{"compound": "TiRuPtSi2", "space_group": "I-4m2", "system": "on the lattice of ZrRuPtSi2", "method": "PBE", "density of states N(E) averaged over approximately EF ± 0.2 eV [states/eV per atom]": 0.570, "directionally averaged bare plasma frequency [eV]": 4.133, "ωp (basal plane) [eV]": 3.627, "unscreened plasma frequency along c [eV]": 4.993, "mean ρ0 × λ over crystal directions [10⁻¹⁶ Ω m²]": 12.86, "basal-plane ρλ [10⁻¹⁶ Ω m²]": 15.89}